With HISS, we obtain for a Si dangling bond (backed by two C and one N) with added SH near the interface of nitrided SiO2 on 4H-SiC(11-20) (4H-SiC side, 0.7 Å from interface no. 2) (remark: one site in one model; shallow levels aren't counted; a lower structure may be missing) a stable charge across the gap of 4H-SiC of 0.00 e.